Calculated properties

crystal & symmetry & case & method & remark & result \\
\hline
In5GaTe2Se4 & - & freestanding sheet & DFT-PBEsol & - & hole mass (harmonic mean over directions) 0.232 m_e \\
Be4CuCd & F-43m, No. 216 & - & PBE+D3(BJ) & doubtful & density of states within about 0.4 eV of the Fermi level 0.146 states/eV per atom \\
ordered GeZr0.5Ti0.5O3 & I4mm, No. 107 & - & rSCAN & - & volume 13 Å³ per atom \\
WTiSi2 & P-6m2 & (010) surface, 4.5 Å film & DFT (LDA) & doubtful: it includes the strain energy of another functional's geometry & surface energy 2.5 J/m² \\